First-principles data

transition-state theory on rev-vdW-DF2//r2SCAN+rVV10 gives HfCl4 adsorbed on a-SiO2 (F coverage: 4.1 nm⁻²) (simulation cell cross-section 1.45 nm²) (remark: not checked against measurements; one patch of a glass that a learned potential made; the slab has a lower form) a log10 of the first-order rate constant for molecular desorption in s⁻¹ at 150 °C of 12.4.